Computed values

[r²SCAN] InGaSe2, 2D slab, uniaxial strain εxx = +3.2%, x ∥ shortest lattice vector (remark: doubtful): E_vac − E_CBM = 4.3 eV
[LAK] WSeTe, sheet (remark: doubtful): E_vac − E_CBM = 4.1 eV
[HSE06@PBE] InS, 2D slab, -0.75% in-plane uniaxial strain perpendicular to the shortest lattice vector: E_vac − E_CBM = 4.1 eV
[GGA-PBE] PtPdSe2S2, 2D slab, εxx = +1.5%, other strain components zero, x ∥ shortest lattice vector (remark: doubtful): E_vac − E_CBM = 4.5 eV
[SCAN] GeBi2Te4, 2D slab (remark: doubtful): E_vac − E_CBM = 4.3 eV
[GGA-PBE] Ge4SSeTe2, 2D slab (remark: doubtful): E_vac − E_CBM = 3.8 eV
[HSE06@PBE] Pb2TeSe, 2D slab (remark: doubtful): E_vac − E_CBM = 3.2 eV
[HSE] WMoO4, 2D slab: E_vac − E_CBM = 5.5 eV
[r²SCAN] TiBr2, 2D slab, uniaxial strain εxx = +1.2%, x ∥ shortest lattice vector: E_vac − E_CBM = 4.3 eV
[GGA-PBE] BiSbSe3, 2D slab: E_vac − E_CBM = 5.0 eV
[HSE06@PBE] SnSSe, sheet, +1% biaxial strain in its plane (remark: doubtful): E_vac − E_CBM = 5.2 eV
[GGA-PBEsol] Ge2PBr, 2D slab, biaxial strain ε∥ = -2%: E_vac − E_CBM = 4.2 eV
[GGA-PBE] SbBiSeTe2, 2D slab (remark: doubtful): E_vac − E_CBM = 4.5 eV
[DFT-LDA] PbTiBr6, sheet, +0.8% uniaxial strain along a shortest lattice vector: E_vac − E_CBM = 5.4 eV
[GGA-PBE] BiScSe2Te, 2D slab: E_vac − E_CBM = 5.0 eV
[GGA-PBE] WMoTe4, 2D slab, biaxial strain ε∥ = +1.6%: E_vac − E_CBM = 3.9 eV